{"formula": "TiWN2", "sg": "P4/mmm", "xc": "r2SCAN", "mean Bader atomic volume of titanium [Å3]": 7.8, "mean Bader atomic volume of tungsten [Å3]": 11.2, "mean Bader atomic volume of nitrogen [Å3]": 10.1}
{"formula": "Sc2ON", "sg": "C2/c, no. 15", "xc": "r2SCAN", "elastic stiffness constant C46 [GPa]": -1.6}
{"formula": "Cu(AsF6)2", "sg": "P-1", "xc": "r2SCAN+U+rVV10", "number of 2p electrons per fluorine atom in filled states": 5.5, "fluorine 2p band centre (filled states only, valence band top at zero) [eV]": -2.35}
{"formula": "tantalum manganese boride (TaMnB)", "sg": "P-62m, no. 189", "xc": "r2SCAN", "number of 5d electrons per tantalum atom in filled states": 3.9, "tantalum 5d band centre (filled states only, Fermi level at zero) [eV]": -3.04, "number of 3d electrons per manganese atom in filled states": 5.9, "manganese 3d band centre (filled states only, Fermi level at zero) [eV]": -1.75, "number of 2p electrons per boron atom in filled states": 2.7, "boron 2p band centre (filled states only, Fermi level at zero) [eV]": -3.52}
{"formula": "Ti5Ni6Zn", "sg": "Immm", "xc": "r2SCAN", "mean atoms-in-molecules (AIM) charge on Ti [e]": 1.39, "mean atoms-in-molecules (AIM) charge on Ni [e]": -1.13, "mean atoms-in-molecules (AIM) charge on Zn [e]": -0.15}
{"formula": "mercury thorium fluoride (HgThF6)", "sg": "Fm-3m, no. 225", "xc": "r2SCAN", "electron DOS mass mde [m0]": 1.1, "effective DOS Nc (T = 300 K) [cm⁻³]": 3.1e+19, "energy distance from the lowest conduction band to the next [eV]": 2.08, "valence-band hole effective mass [m0]": 1.2, "hole density-of-states effective mass [m0]": 11, "hole effective density of states (Nv) at 300 K [cm⁻³]": 8.8e+20}
{"formula": "Cu-Ag-Au compound CuAgAu", "sg": "P21/m, no. 11", "xc": "r2SCAN", "Cu 3d PDOS at EF (states/eV/Cu atom)": 0.093, "Ag 4d PDOS at EF (states/eV/Ag atom)": 0.039, "Au 5d PDOS at EF (states/eV/Au atom)": 0.068}
{"formula": "Sr-Pt compound Sr2Pt", "sg": "P-62m, no. 189", "xc": "r2SCAN", "enthalpy of formation [eV atom⁻¹]": -0.7}